Calculated properties

* amorphous InGaZnO4 (cooled at 3 K/ps), In atom (neighbours O at 2.09, 2.14, 2.19, 2.22, 2.36 and 2.52 Å; nearest metal Ga at 3.25 Å), defect-free, quenched sample 4: r²SCAN (remark: not checked against measurements; a learned potential made the glass) initial-state In 1s binding-energy shift (relative to its element's mean in the defect-free film) 0.19 eV